hexagonal ZrNbSi2 (P-6m2) (at 5 GPa) was studied in DFT-PBEsol, where its density of states within about 0.2 eV of the Fermi energy equals 0.472 states/eV per atom and its mean magnitude of the group velocity on the Fermi surface equals 5.462 10⁵ m/s.

rhombohedral RuPtGe2Si2 (R-3m) was studied in r2SCAN+rVV10, where its density of states within about 0.2 eV of the Fermi energy equals 0.405 states/eV per atom.

trigonal In4NAs3 (P3m1) was studied in DFT-PBEsol, where its density of states within about 0.2 eV of the Fermi energy equals 0.100 states/eV per atom.

Within DFT-PBEsol, A15 V3Sn ([111] axis strained uniaxially by -1.2%) is found to have a density of states within about 0.2 eV of the Fermi energy of 1.585 states/eV per atom, a ΔE vs. the undeformed cell of -0.102 meV/atom and a σ_uniaxial (tensile > 0) of -0.059 GPa.

Within HISS, trigonal Na2TiN2 (P-3m1) is found to have a density of states within about 0.2 eV of the Fermi energy of 0.166 states/eV per atom, a Hill-averaged shear modulus G_H of 20.98 GPa, a Young's modulus (Voigt–Reuss–Hill average) of 53.73 GPa, a C11 of 199.1 GPa, a C12 of 52.31 GPa and a C13 of 5.34 GPa.

orthorhombic Y2CoRu2 (Immm) was studied in HSE12, where its density of states within about 0.2 eV of the Fermi energy equals 0.327 states/eV per atom, its spin polarization near the Fermi level equals -12.14 % and its largest local spin magnetic moment μ_spin equals 2.147 Bohr magnetons.

Within DFT-r2SCAN, orthorhombic HfZr3CN2 (Imm2) is found to have a density of states within about 0.2 eV of the Fermi energy of 0.583 states/eV per atom.

orthorhombic Sc2PSe (Pmmn) (biaxially strained by +1.5% in the (001) plane, cell otherwise fixed) was studied in DFT-HSE06, where its density of states within about 0.2 eV of the Fermi energy equals 0.273 states/eV per atom, its ΔE vs. the undeformed cell equals 6.355 meV/atom and its mean in-plane stress σ_∥ (positive = tensile) equals 3.350 GPa.